LiLaF4 (space group I41/a, No. 88); r2SCAN; calculated E_g^dir 7.59 eV
SrTm2O4 (space group Pnma); HSE06 (remark: 4f levels left out); calculated E_g^dir 5.39 eV
ordered Sc2Se0.5S2.5 (space group C2/m, No. 12); HSE06; calculated E_g^dir 0.99 eV
TlCa2IrO6 (space group C2/m, No. 12); HSE06; calculated E_g^dir 1.92 eV; calculated band gap in the presence of spin-orbit coupling 1.68 eV
LiScSi2O6 clinopyroxene (space group C2/c, No. 15); HSE06; calculated E_g^dir 7.22 eV; density 3.06 g/cc; ΔE vs. competing phases 2 meV/atom
Bi3AsTe6 (space group R3m, No. 160); HSE06+D3; calculated E_g^dir 0.45 eV; density 7.95 g/cc; ΔE vs. competing phases 19 meV/atom
zinc monoselenide (ZnSe); HSE06; calculated E_g^dir 2.48 eV; calculated band gap in the presence of spin-orbit coupling 2.34 eV; vs observed: band gap = 2.7 eV (p-type)
CaMgS2 (space group R-3m, No. 166); HSE06; calculated E_g^dir 4.69 eV
AlSiO3 (space group P-31m); HSE06; calculated E_g^dir 7.19 eV; density 3.19 g/cc; ΔE vs. competing phases 84 meV/atom
MgInBr3 (space group P63/mmc, No. 194); HSE06; calculated E_g^dir 4.23 eV
Ag2GeTe2S (space group Cmc21, No. 36); HSE06+D3; calculated E_g^dir 1.09 eV; density 6.00 g/cc; ΔE vs. competing phases 84 meV/atom
Sc2S3 (space group Fddd); HSE06; calculated E_g^dir 1.95 eV; vs observed: band gap = 2.78 eV